DFT results

Crystal	Case	Theory	Remark	ΔE_TS relative to the clean surface (gas-phase reference for both) [eV]
reaction NH3* → NH2* + H* on Ru(0001) precovered with 1.3 dmbd per nm²	1.59 nm² cell, dmbd: 2,3-dimethylbutadiene	rev-vdW-DF2	this method missed its lab check on clean surfaces' barriers; the clean surface's cell may differ in width	0.16
the reaction MoCl5* → MoCl4* + Cl* on Mo(110) precovered with 10.7 NH per nm²	1.12 nm² cell	optB88-vdW//rev-vdW-DF2	the same calculation in rev-vdW-DF2 missed its lab check on clean surfaces' barriers; the barrier may be too high, as the path starts above the reactants' lowest state; the layer rearranges into a higher form than its reference, and a lower one may exist; the clean surface's value is doubtful	4.55